rhombohedral Hg3 Pb1 S2 Te2 [R3m, #160]
functional: HISS
atomic volume: 32.0 Å3/atom